Simulation summary

Bi₄SeS₅ (C2/m, No. 12), Znᵢ
functional: the study of a defect (r2SCAN+rVV10, against HSE06's band edges)
defect's formation energy in mid-gap, under the growth that favours it: -1.08 eV
interstitial's formation energy in mid-gap, from its element: -2.27 eV